Calculated properties

crystal; space group; method; remark; net magnetization [Bohr magnetons per atom]
Mg2PdSb; F-43m, cubic; r2SCAN meta-GGA; -; 0.00
TiCu7; Fm-3m, cubic; r2SCAN meta-GGA; -; 0.15
Ca2HgSi; Fm-3m, cubic; r2SCAN meta-GGA; -; 0.00
Bi2O2(SO4); C2/c, monoclinic; r2SCAN meta-GGA; -; 0.00
GaSiAsSe; P63mc; r2SCAN+rVV10; -; 0.00
NiGa12O19; P1, triclinic; r2SCAN meta-GGA; the magnetic order is undecided; 0.06
BaMg2Cd4; Pnma, orthorhombic; r2SCAN meta-GGA; -; 0.00
Y3Pd7Au2; P4/mmm, tetragonal; r2SCAN+rVV10; -; 0.00